[r2SCAN with independent particles and HSE06's gap, where absorption reaches 1 per μm] CdSnAsP (I212121): photon energy at α = 1 × 10⁴ cm⁻¹ = 0.85 eV
[r2SCAN with independent particles and HSE06's gap, where absorption reaches 1 per μm] wurtzite-derived ZnSiN2 (remark: by direct transitions alone, 0.42 eV above the indirect gap): photon energy at α = 1 × 10⁴ cm⁻¹ = 5.24 eV
[r2SCAN with independent particles and r2SCANh's gap, where absorption reaches 1 per μm] Ag2HgGeTeS3 (P1), gap: own, wavelength: 2000, thickness: 500: photon energy at α = 1 × 10⁴ cm⁻¹ = 1.41 eV
[r2SCAN with independent particles and HSE06's gap, where absorption reaches 1 per μm] Cu2BeGeTe4 (I-4) (remark: by direct transitions alone, 0.40 eV above the indirect gap): photon energy at α = 1 × 10⁴ cm⁻¹ = 1.19 eV
[r2SCAN with independent particles and HSE06's gap, where absorption reaches 1 per μm] tetragonal CaBe2N2 (#140), gap: HSE06, wavelength: 589, thickness: 500 (remark: by direct transitions alone, 0.82 eV above the indirect gap): photon energy at α = 1 × 10⁴ cm⁻¹ = 4.50 eV
[r2SCAN with independent particles and HSE06's gap, where absorption reaches 1 per μm] Sr3Y2Ge3O12 (Ia-3d): photon energy at α = 1 × 10⁴ cm⁻¹ = 5.27 eV
[r2SCAN with independent particles and HSE06's gap, where absorption reaches 1 per μm] ZnAl2O4 spinel (Fd-3m): photon energy at α = 1 × 10⁴ cm⁻¹ = 5.99 eV
[r2SCAN+U+rVV10 with independent particles and r2SCAN+U+rVV10's gap, where absorption reaches 1 per μm] Li2MoBr6 (R-3) (remark: by direct transitions alone, 0.25 eV above the indirect gap): photon energy at α = 1 × 10⁴ cm⁻¹ = 0.78 eV
[r2SCAN with independent particles and HSE06's gap, where absorption reaches 1 per μm] orthorhombic La2PtO4 (#64), gap: HSE06, wavelength: 193, thickness: 500 (remark: 0.70 eV above the gap): photon energy at α = 1 × 10⁴ cm⁻¹ = 2.65 eV
[r2SCAN with independent particles and HSE06's gap, where absorption reaches 1 per μm] Sr2TmNbO6 (Imm2), gap: HSE06, wavelength: 193, thickness: 500 (remark: 0.36 eV above the gap): photon energy at α = 1 × 10⁴ cm⁻¹ = 4.90 eV
[r2SCAN with independent particles and HSE06's gap, where absorption reaches 1 per μm] trigonal Li2ZrN2 (#164), gap: HSE06, wavelength: 589, thickness: 500 (remark: by direct transitions alone, 0.77 eV above the indirect gap): photon energy at α = 1 × 10⁴ cm⁻¹ = 3.54 eV
[r2SCAN+U with independent particles and r2SCAN+U's gap, where absorption reaches 1 per μm] rhombohedral AlVO3 (#148) (remark: by direct transitions alone, 0.11 eV above the indirect gap): photon energy at α = 1 × 10⁴ cm⁻¹ = 1.49 eV